Simulation summary

1. HfCp(NMe2)3 adsorbed on Co(0001), with a full layer of H in fcc hollows, coverage 1.19 per nm², intact: r²SCAN+rVV10 shortest nonbonded distance from adsorbate H to surface Co 2.81 Å, largest change in Hf-C bond length on adsorption -0.067 Å, largest change in Hf-N bond length on adsorption 0.031 Å, largest change in C-N bond length on adsorption -0.010 Å